Ga8Se7S (space group P1), neutral Ga vacancy (V_Ga) (site 7 of 8), 32-atom supercell / PBE+D3 / calculated largest Eg near the Fermi energy 0.870 eV / calculated gap between the highest occupied and lowest unoccupied levels 0.000 eV
Li4BrCl3 (space group Pm-3m) / r2SCAN / average volume per atom 17.8 Å^3/atom